DFT results

At the DD-PBE0 on HSE06 geometries level, a silicon-for-zinc substitution next to a vacancy on the zinc sublattice in ZnO (charge +2, spin 1, about Cs symmetry, nucleus: Zn with 4 O at 1.93 to 2.01 Å, 2.01 Å from the atom with the most spin, mean of 2 alike) (remark: the isotropic part lacks core polarization) shows an isotropic hyperfine coupling constant of ⁶⁷Zn of -8.84 MHz and a ⁶⁷Zn anisotropic hyperfine constant b (A∥ = a + 2b) of 1.11 MHz.